T2 phase W5SiB2
functional: r2SCAN
enthalpy of formation: -0.27 eV atom⁻¹

Mo4BaAs2 (Cmmm, orthorhombic)
functional: r2SCAN
enthalpy of formation: -0.32 eV atom⁻¹

HfPbS3 (Pnma, orthorhombic)
functional: r2SCAN
enthalpy of formation: -1.36 eV atom⁻¹

Tl2Cu3AlSe4 (P42/mcm)
functional: r²SCAN+rVV10
enthalpy of formation: -0.48 eV atom⁻¹